Computed values

When an O atom (of a hydroxyl; neighbours Zn at 2.05 Å (which has 4 O), Ga at 2.06 Å (5 O), In at 2.59 Å (6 O); H at 0.976 Å; 0.98 Å from the defect) at interstitial H (charge +1; as a hydroxyl; nearest metals Ga at 2.4 Å, Zn at 2.5 Å, Zn at 2.6 Å, In at 2.9 Å and Zn at 2.9 Å) in amorphous InGaZnO4 (cooled at 270 K/ps) is calculated with r²SCAN (remark: not checked against measurements; a learned potential made the glass; includes a lasting rearrangement of the glass; without the cell's charged background, about 0.2 eV higher per unit of positive charge; with the core hole its sign may differ), the initial-state O 1s binding energy relative to the average for oxygen in the defect-free film is 1.11 eV and the initial-state ΔBE(O 1s) vs. the same atom without the defect is 0.95 eV.